{"compound": "substitutional F at the O site in low-density amorphous InGaZnO₄ (ρ = 4.75 g/cm³)", "system": "at an O site originally bonded to Ga at 1.86 Å, Zn at 1.96 Å, Zn at 2.00 Å, Zn at 2.07 Å", "method": "r²SCAN", "remark": "a learned potential made the glass; not checked against measurements; one site in one model; in a larger cell the conduction band may take its electrons", "transition level ε(-1/+1) measured down from the CBM [eV]": -0.58}